r2SCAN+rVV10 predicts that the etch step (*Si)SiF3 + Cl2(g) → *SiCl + SiClF3(g) (Cl2 breaking the last Si-Si back bond; once the site has reacted with 2 F2) on (100) silicon with a 2×1 dimer reconstruction and every dimer atom singly F-terminated (in-plane cell area of 1.18 nm²) (remark: may include the relief of strain in an etched pit) has a change in the cell's outward dipole (after the step, with any gaseous product gone, from the surface before the step) of 0.06 e Å. B2GP-PLYP-D3(BJ)//ωB97X-D3(BJ) gives ion-pair production in the gas phase (e + TeO2(OH)2 → TeO(OH)2⁺ + O⁻ + e) (remark: not checked against measurements) a thermochemical threshold energy at 0 K of 10.78 eV. r2SCAN+rVV10 gives a regular In-O bond near the interface of amorphous Al2O3 on amorphous InGaZn4O7 (2.0 Å into the amorphous InGaZn4O7 from interface 2, total charge 0, reaction: In-O + H2 → In-H + H-O) (remark: one path at one site in one model; not checked against measurements) a forward barrier of 0.81 eV, a reverse barrier of 0.48 eV and a reaction energy (final less initial state) of 0.33 eV. r2SCAN + Boltzmann transport with a constant relaxation time gives PuNi3-type Ir3Y (r2SCAN-relaxed structure) (remark: this method missed its lab check on Hall coefficients for a constant mean free path) an ordinary weak-field Hall coefficient at 295 K (negative if electron-like) (field along a) of 2.57 ×10⁻¹⁰ m³/C, an ordinary weak-field Hall coefficient at 295 K (negative if electron-like) (field along c) of 2.79 ×10⁻¹⁰ m³/C and an ordinary weak-field Hall coefficient at 295 K (negative if electron-like) (averaged over directions) of 2.64 ×10⁻¹⁰ m³/C. r²SCAN predicts that Pd3Li2B (P4_332, #212) (r2SCAN-relaxed structure) has a mean Fermi velocity of 3.67 ×10⁵ m/s. r²SCAN gives the 24 Ga atoms in amorphous InGaZnO4 of low density (5.53 g/cm³) (defect-free, quenched sample 8) (remark: not checked against measurements; a learned potential made the glass) a standard deviation over atoms of the initial-state Ga 1s shift of 0.29 eV, a lowest initial-state Ga 1s binding-energy shift (relative to their mean) of -0.58 eV and a highest initial-state Ga 1s binding-energy shift (relative to their mean) of 0.53 eV. r²SCAN predicts that Hf0.5Zr0.5O2:Si (Pca2₁, Si on 6.25% of cation sites) (uniform cation-plane-crossing switching path through Pbcm (oxygen crosses), (111) film, ε_biax = 0%, one quasirandom Hf15Zr15Si2O64 cell) (remark: not checked against measurements) has a switching barrier of 199.0 meV per formula unit, an energy of the reversed state relative to the start, with the dopants left in place of 2.7 meV per formula unit and a spontaneous polarization (half the charge switched along c) of 82.9 μC/cm². r²SCAN predicts that heavily lead-doped germanium (Fd-3m, 3.12% of sites substituted, 1.4×10²¹ cm⁻³) (periodic neutral impurities, r2SCAN lattice of the undoped host, spin-orbit coupling neglected, conduction band minimum taken at the L point) (remark: not checked against measurements) has a shift of the valence band edge on doping (aligned at the host's cores) of 0.079 eV, a spectral weight kept by the valence band edge of 96 %, a share of the valence band edge on Pb of 5.0 %, a shift of the conduction band edge on doping (aligned at the host's cores) of 0.006 eV, a spectral weight kept by the conduction band edge of 96 % and a share of the conduction band edge on Pb of 3.0 %. HSE06 predicts that an N vacancy near the interface of SiO2 on the polar faces of GaN (1.3 Å into the GaN from interface 1, the Ga face, (0001), of GaN against SiO2, at a site bonded to 4 Ga) (remark: one site in one model; one charge is only metastable; this method missed its lab check) has a transition level above valence band of GaN (-2/-3) of 4.22 eV, a transition level below conduction band of GaN (-2/-3) of -1.01 eV, a transition level above valence band of amorphous SiO2 (-2/-3) of 5.25 eV and a transition level below conduction band of amorphous SiO2 (-2/-3) of 2.22 eV. a collision-limit estimate on ωB97M-V//PBE0-D3(BJ) gives the gas-phase reaction Te(SiMe3)Cl → TeCl + SiMe3 (remark: not checked against measurements; spin-orbit coupling is treated only roughly) a log10 of an upper bound on the high-pressure rate constant in s⁻¹ (200 °C) of -12.7, a log10 of an upper bound on the high-pressure rate constant in s⁻¹ (300 °C) of -7.3 and a log10 of an upper bound on the high-pressure rate constant in s⁻¹ (400 °C) of -3.6. RPBE//r2SCAN+rVV10 predicts that the removal of one surface atom as AuBr(g) on clean Au(100) surface after uptake of 17.8 Br atoms/nm² (cell area 1.34 nm²) (remark: not checked against measurements; a rebuilt layer, which a real surface needn't reach; an upper bound) has a removal energy (at the easiest site found, with any ligands taken from the surface) of 0.10 eV. ωB97X-D3(BJ) predicts that the gas-phase oxidative addition of HCl to Ir(CH2CHCH2)(CO)3 to form IrH(CH2CHCH2)Cl(CO)3 (remark: the path may end in a higher isomer of the product) has a Cl-H distance (broken bond, in the product) of 4.02 Å, a Cl-H Mayer bond order (broken bond, in the product) of 0.10, a Ir-Cl distance (new bond in the product) of 2.43 Å, a Ir-Cl Mayer bond order (new bond in the product) of 0.63, a Ir-H distance (new bond in the product) of 1.59 Å and a Ir-H Mayer bond order (new bond in the product) of 0.79. rev-vdW-DF2 with HSE06 band edges gives the point defect Ti(Ga) in wurtzite GaN (P6_3mc, #186) (each chemical potential set to the energy per atom of the pure element) (remark: not checked against measurements) a formation energy with Fermi level in mid gap of -2.02 eV and a most stable charge with Fermi level in mid gap of 1 e. r2SCAN+rVV10 gives an m-ZrO2 (-101) slab in vacuum (P21/c, 8 cation layers) (H2O adsorbed on both faces, 4 per 35 Å² on each) (remark: the same calculation in HSE06 missed its lab check; some molecules are loosely bound and turn easily; sensitive to the arrangement of H; the k-mesh can miss a band edge) an ionisation energy (from the bulk band edge, mean of both faces) of 6.25 eV. B2GP-PLYP-D3(BJ)//ωB97X-D3(BJ) predicts that the gas-phase dissociative ionization e⁻ + SnHMe3 → SnHMe2⁺ + CH3 + 2 e⁻ (remark: not checked against measurements) has a thermochemical threshold energy at 0 K of 9.54 eV. r²SCAN gives the (V(Al)–H(i)) defect complex in wurtzite AlN (P6_3mc, #186) (charge 0, Cs symmetry, local vibrational mode: the 2nd highest of 3, a bend or wag of H across its bond to N) (remark: the ground state's spin is unsure) a share of the mode's kinetic energy (on the defect's H) of 0.84, a share of the mode's kinetic energy (on an N 1.03 Å from the defect's H) of 0.11 and an angle of the motion from the c axis (for the defect's H) of 73 degrees. optB88-vdW//rev-vdW-DF2 gives the elementary step CCCHCHCHCHCHO* + * → CHCHCHCHCHCC* + O* on Cu(111) (remark: the same calculation in rev-vdW-DF2 missed its lab check) an activation barrier from the adsorbed reactant of 1.66 eV. r2SCAN-D4//PBE0-D3(BJ) gives the gas-phase reaction [La(OMe)3]2 → 2 La(OMe)3 (remark: not checked against measurements) a dissociation enthalpy at 298 K of 193.3 kJ/mol. HSE06 on r2SCAN geometries predicts that an O atom (bonded to 2 Ga and 1 Zn; 2.21 Å from the defect) at interstitial H (charge -1; as a hydroxyl; nearest metals Ga at 2.4 Å, In at 2.4 Å, Zn at 2.6 Å, In at 2.8 Å and In at 3.1 Å) in amorphous InGaZnO_x (In/Ga/Zn molar ratio 10/1/1) (remark: such values missed their lab check; a learned potential made the glass; metals trap two of the electrons, and in HSE06 such forms are almost never as stable as charge +1; includes a lasting rearrangement of the glass) has a quadrupole coupling C_Q of ¹⁷O of 4.60 MHz. r2SCAN+rVV10 predicts that butylamine adsorbed on amorphous Si3N4 with surface densities of 4.3 NH2 and 4.3 NH per nm² (supercell area of 1.16 nm²) (remark: one patch of a glass that a learned potential made; the slab has a lower form) has a shortest distance from the molecule's N to the surface's Si of 2.08 Å, a shortest distance from the molecule's H to the surface's N of 2.15 Å and a net Bader charge of the adsorbed molecule of -0.01 e. LAK on r2SCAN geometries gives a Zn atom (bonded to 4 O at 1.93 to 2.08 Å) in amorphous In-Zn oxide (In:Zn = 1:3) (defect-free, quenched sample 1) (remark: such values missed their lab check; a learned potential made the glass) a quadrupole coupling C_Q of ⁶⁷Zn of -20.6 MHz. r2SCAN with HSE06 band edges gives the point defect Er(Si) in GeSi3 (P-4m2, #115) (at the 2g position of the ordered alloy, a site surrounded by 2 Si and 2 Ge atoms at 2.38 Å on average) (remark: a further charge may be stable; this method missed its lab check) a highest stable charge of 1 e and a lowest stable charge of -1 e. scalar-relativistic r2SCAN predicts that a free pair of neutral yttrium and gold atoms (lowest-lying state found, central collision (b = 0), energy in the centre-of-mass frame) (remark: not checked against measurements) has a distance of closest approach (at 1000 eV) of 0.722 Å and a distance of closest approach (at 3000 eV) of 0.527 Å. GGA-PBEsol predicts that the band of the up-and-down vibration of H bonded to three Ru (one mode per cell) at the reacting site before the step NMe2* + H* → HNMe2 (earlier: HNMe2 dissociates at a bond to H) on bare (0001)-oriented Ru (simulation cell of 1.0 nm²) (remark: such values missed their lab check in r2SCAN+rVV10) has a harmonic wavenumber of 1122 cm-1. r2SCAN+rVV10 predicts that bis(ethylcyclopentadienyl)ruthenium adsorbed on a full inhibitor layer of butanal (bound by butanal → C4H7O* + ½ H2; 6.1 per nm²) on bare Co(0001) (1.47 nm² cell) has a shortest distance from the molecule's H to an inhibitor's H of 2.27 Å, a height of the precursor's Ru above the undisturbed layer's top heavy atom of 3.7 Å and a net Bader charge of the adsorbed molecule of 0.00 e. a collision-limit estimate on ωB97M(2)//PBE0-D3(BJ) predicts that the gas-phase reaction [InI]2 → 2 InI (remark: not checked against measurements) has a log10 of an upper bound on the high-pressure rate constant in s⁻¹ (200 °C) of 7.6, a log10 of an upper bound on the high-pressure rate constant in s⁻¹ (300 °C) of 9.2 and a log10 of an upper bound on the high-pressure rate constant in s⁻¹ (400 °C) of 10.3. r2SCAN with HSE06 band edges gives the point defect Au(i) in β-Ga2O3 (C2/m, #12) (remark: a lower state may be missing; an unsure finite-size correction; such peaks were too low in GaN) an emission peak if radiative (electron capture at charge +3) of 1.11 eV. a collision-limit estimate on ωB97M-V//PBE0-D3(BJ) gives the gas-phase reaction GaCl2(NHMe) → GaCl2 + NHMe (remark: not checked against measurements) a log10 of an upper bound on the high-pressure rate constant in s⁻¹ (200 °C) of -17.4, a log10 of an upper bound on the high-pressure rate constant in s⁻¹ (300 °C) of -11.1 and a log10 of an upper bound on the high-pressure rate constant in s⁻¹ (400 °C) of -6.6. rev-vdW-DF2 predicts that PtCl(CO)2* → PtCl(CO)* + CO* on Si-terminated PtSi(011) (lattice parameters b < a < c) (remark: this method puts whole depositions too far uphill; a bond is so stretched that an adsorbate may be little more than its pieces) has a reaction energy (each species adsorbed separately) of -0.41 eV. r2SCAN-D4/SMD//B3LYP-D4 predicts that hydrolytic cleavage of the silicon–oxygen bond of the SiO2 model compound SiF3-OSiF3 by H2O in an aqueous medium (associative reaction in pure water with 3 more waters included explicitly) (remark: this method missed its lab check; in ωB97M-V/SMD it lies below a neighboring minimum, so is no barrier from that side) has a Gibbs energy of the second transition state relative to the separated reactants (H transfer, 25 °C) of -17.9 kJ/mol. r2SCAN-D4//ωB97X-D3(BJ) predicts that gaseous OsCl3 (name: osmium trichloride) has an electronic energy of the doublet relative to the quartet of 0.46 eV. r2SCAN-D4/SMD//B3LYP-D4 with no outer waters gives the reaction [Sc(H2O)7]³⁺ + C4H4O6²⁻ ⇌ [Sc(C4H4O6)(H2O)4]⁺ + 3 H2O in aqueous solution (ligand, in any protonation state: L-tartrate) (remark: the same calculation in ωB97M-V/SMD missed its lab check; the method's mean absolute error on like measurements is 8.8 log units) a log10 of the binding constant at 25 °C of 18.6.